Simulation summary

r²SCAN+rVV10 with HSE06 band edges run on ThCl4 in No. 141, substitutional O on the Cl site (O_Cl), at the chemical potential limit most favorable to the defect finished: formation energy with Fermi level in mid gap = 0.60 eV
r²SCAN with HSE06 band edges run on cubic AlF3, F vacancy (V_F), at the chemical potential limit most favorable to the defect (remark: The perfect crystal gains by a distortion that a defect or a carrier set off in another calculation, so it is probably unstable at 0 K, and these numbers are for the undistorted form) finished: formation energy with Fermi level in mid gap = 0.20 eV